Simulation summary

| Formula | Space group | Method | Remark | E − E_1T [meV per atom] |
|---|---|---|---|---|
| NbTe₂ (niobium telluride) | Pa-3, no. 205 | optB86b-vdW | doubtful: it includes the strain energy of another functional's geometry | 367.1 |
| 2H-Se₂V | - | LDA | doubtful: it includes the strain energy of another functional's geometry | 7.42 |
| SnSe₂ (tin selenide) | Pa-3, no. 205 | PBE+D3(BJ) | - | 199.7 |
| HfSe₂ (hafnium selenide) | P6₃/mmc, no. 194 | LDA | doubtful: it includes the strain energy of another functional's geometry | 171.9 |